Computed values

## rhombohedral Ba3Y4O9 in R32, No. 155
r²SCAN results
shear modulus: 50.4 GPa
Young's modulus (Y): 131 GPa
Poisson ratio: 0.30
volumetric mass density: 5.55 g/cm3
hydrostatic bulk modulus: 110 GPa
universal anisotropy factor AU: 0.37

## tetragonal MnNiRh2 in P4/mmm, No. 123
r²SCAN results
shear modulus: 98.4 GPa
Young's modulus (Y): 255 GPa
Poisson ratio: 0.30
volumetric mass density: 10.3 g/cm3
hydrostatic bulk modulus: 209 GPa
universal anisotropy factor AU: 1.1

## monoclinic Sc4AsP2Se in P2/m, No. 10
r²SCAN results
shear modulus: 67.8 GPa
Young's modulus (Y): 165 GPa
Poisson ratio: 0.22
volumetric mass density: 4.20 g/cm3
hydrostatic bulk modulus: 97.1 GPa
universal anisotropy factor AU: 0.31

## Zr2ON2 in P1
r²SCAN results
shear modulus: 99.4 GPa
Young's modulus (Y): 258 GPa
Poisson ratio: 0.30
volumetric mass density: 5.76 g/cm3
hydrostatic bulk modulus: 212 GPa
universal anisotropy factor AU: 0.03

## tetragonal BaNd2ZnS5 in I4/mcm, No. 140
r²SCAN results
shear modulus: 37.1 GPa
Young's modulus (Y): 94.1 GPa
Poisson ratio: 0.27
volumetric mass density: 5.09 g/cm3
hydrostatic bulk modulus: 67.2 GPa
universal anisotropy factor AU: 0.08

## monoclinic Y2Mg3Ag2 in C2/m, No. 12
r²SCAN results
shear modulus: 25.8 GPa
Young's modulus (Y): 67.4 GPa
Poisson ratio: 0.30
volumetric mass density: 4.75 g/cm3
hydrostatic bulk modulus: 57.1 GPa
universal anisotropy factor AU: 0.75

## BiGaTe in Pm
r2SCAN+rVV10 results
shear modulus: 11.6 GPa
Young's modulus (Y): 29.5 GPa
Poisson ratio: 0.28
volumetric mass density: 6.47 g/cm3
hydrostatic bulk modulus: 20.3 GPa
universal anisotropy factor AU: 2.9

## sulvanite-type Cu3TaS4 in P-43m, No. 215
r²SCAN results
shear modulus: 26.9 GPa
Young's modulus (Y): 66.6 GPa
Poisson ratio: 0.24
volumetric mass density: 5.01 g/cm3
hydrostatic bulk modulus: 42.3 GPa
universal anisotropy factor AU: 0.66

## cubic Ni3Sb4O6F6 in I-43m, No. 217
r2SCAN+U results
shear modulus: 36.7 GPa
Young's modulus (Y): 96.0 GPa
Poisson ratio: 0.31
volumetric mass density: 5.45 g/cm3
hydrostatic bulk modulus: 84.0 GPa
universal anisotropy factor AU: 0.12
experimental value: density 5.501 g/cm³ (cubic, X-ray density)

## tetragonal ErBi2O4I in P4/mmm, No. 123
r²SCAN results
shear modulus: 42.9 GPa
Young's modulus (Y): 108 GPa
Poisson ratio: 0.26
volumetric mass density: 8.82 g/cm3
hydrostatic bulk modulus: 67.8 GPa
universal anisotropy factor AU: 1.3

## monoclinic La2IrCu in P21/m, No. 11
r²SCAN results
shear modulus: 16.3 GPa
Young's modulus (Y): 45.3 GPa
Poisson ratio: 0.39
volumetric mass density: 9.06 g/cm3
hydrostatic bulk modulus: 67.6 GPa
universal anisotropy factor AU: 0.91

## VCoAl in Cmcm
r²SCAN results
shear modulus: 115 GPa
Young's modulus (Y): 283 GPa
Poisson ratio: 0.23
volumetric mass density: 6.27 g/cm3
hydrostatic bulk modulus: 174 GPa
universal anisotropy factor AU: 0.15

## orthorhombic Y2MgPt2 in Immm, No. 71
r²SCAN results
shear modulus: 37.5 GPa
Young's modulus (Y): 100 GPa
Poisson ratio: 0.34
volumetric mass density: 9.14 g/cm3
hydrostatic bulk modulus: 103 GPa
universal anisotropy factor AU: 0.47

## Y3Fe6Co2Ni in R-3m
r²SCAN results
shear modulus: 56.1 GPa
Young's modulus (Y): 144 GPa
Poisson ratio: 0.29
volumetric mass density: 6.94 g/cm3
hydrostatic bulk modulus: 112 GPa
universal anisotropy factor AU: 0.15

## orthorhombic SrV2O4 in Pmmn, No. 59
r2SCAN+U results
shear modulus: 57.9 GPa
Young's modulus (Y): 151 GPa
Poisson ratio: 0.30
volumetric mass density: 4.66 g/cm3
hydrostatic bulk modulus: 126 GPa
universal anisotropy factor AU: 1.4

## monoclinic BaCaSiO4 in P21/m, No. 11
r²SCAN results
shear modulus: 25.9 GPa
Young's modulus (Y): 69.1 GPa
Poisson ratio: 0.33
volumetric mass density: 4.23 g/cm3
hydrostatic bulk modulus: 62.9 GPa
universal anisotropy factor AU: 3.7